First-principles data

gas-phase dissociative ionization e⁻ + ZnMe(NHMe) → Zn(NHMe) + CH3⁺ + 2 e⁻
functional: CCSD(T)//ωB97X-D3(BJ)
remark: not checked against measurements
thermochemical threshold energy at 0 K: 13.16 eV

short-circuited Mo(001)/Hf$_{0.5}$Zr$_{0.5}$O$_{2}$(001)/Mo(001) capacitor with the film in the ferroelectric Pca2_1 phase, single-domain ordered-alloy slab with 8 cation planes, bcc molybdenum strained to fit it, atomically abrupt interfaces, polarization measured from the cubic fluorite structure
functional: RPBE on r²SCAN+rVV10 geometries
remark: not checked against measurements; the electrode is strained by up to 5.6%
out-of-plane electric field in the film (negative if it opposes the polarization): 1.5 MV/cm

gaseous W(CO)(N2), name: carbonyl(dinitrogen)tungsten
functional: CCSD(T)//ωB97X-D3(BJ)
remark: not checked against measurements; a ground state's spin is unsure
vertical ionization energy: 6.64 eV
adiabatic ionization energy: 6.47 eV
adiabatic electron affinity: 1.83 eV

SiBCN glass (H atomic fraction 8%, model stoichiometry Si$_{28}$B$_{24}$N$_{54}$C$_{8}$H$_{10}$), one Ne atom, at the diffusion bottleneck of one supercell, ring containing 6 Si, 3 B, 2 C and 7 N, centred 1.53 Å from the nearest atom of the undistorted network, closest approach Ne···H 1.89 Å
functional: PBE0-D3(BJ) on r²SCAN+rVV10 geometries
remark: not checked against measurements; the glass is a bond-switching model
barrier to permeation (highest point of the easiest path through the glass, relative to the free gas): 0.48 eV
barrier to diffusion (highest point of the easiest path through the glass, relative to the lowest site): 0.55 eV

4H-SiC (space group P6₃mc) in which B replaces 2.08% of the Si atoms (1.0×10²¹ cm⁻³), r2SCAN cell dimensions of the dopant-free crystal, periodic neutral dopants, h site 4-fold coordinated by C, local point group 3m, spin-orbit effects excluded
functional: HSE06 on r²SCAN geometries
remark: not checked against measurements; another form is close in energy, and other methods may prefer it
Fermi level below the valence band edge: 0.178 eV
Fermi level below the conduction band edge: 3.232 eV

polar orthorhombic HfO$_{2}$ (space group 29) with cation-site Gd at 6.25% and compensating O vacancies on 1.56% of the O sublattice, Hf$_{30}$Gd$_{2}$O$_{63}$ SQS (one configuration), (001) film, in-plane strain -1% biaxial, single domain, long axis labelled 1, polarization axis labelled 3 with its sense taken from the fluorite parent
functional: r²SCAN+rVV10
remark: not checked against measurements
piezoelectric constant e33: -1.17 C/m²
piezoelectric constant e31: -1.04 C/m²
piezoelectric constant e32: -1.45 C/m²
piezoelectric constant e15: -0.09 C/m²
piezoelectric constant e24: 0.68 C/m²

SnF$_{4}$ (001) surface, reaction Sn(hfac)* + F* + Hhfac(g) → Sn(hfac)2* + HF(g) at a top Sn atom (originally bonded to 6 F), 1.65 nm² supercell
functional: r²SCAN+rVV10
remark: not checked against measurements
reaction energy of the ligand's uptake: 0.32 eV

clean molybdenum (110) surface, reaction acetone → C3H5O* + H* (by C-H scission), surface cell area 1.12 nm²
functional: rev-vdW-DF2//r²SCAN+rVV10
remark: not checked against measurements
reaction energy (from the separated reactants to the adsorbed products, with the surface annealed): -2.46 eV